Simulation summary

Within binary-encounter-Bethe (BEB) theory on G0W0 levels//ωB97X-D3(BJ), gaseous PtMe2(cod) (name: (1,5-cyclooctadiene)dimethylplatinum) (remark: not checked against measurements) is found to have an electron-impact total ionization cross section (TICS) at 8 eV of 0.0163 Å², an electron-impact total ionization cross section (TICS) at 10 eV of 1.05 Å², an electron-impact total ionization cross section (TICS) at 12 eV of 2.87 Å², an electron-impact total ionization cross section (TICS) at 15 eV of 7.30 Å², an electron-impact total ionization cross section (TICS) at 20 eV of 15.4 Å² and an electron-impact total ionization cross section (TICS) at 30 eV of 26.7 Å².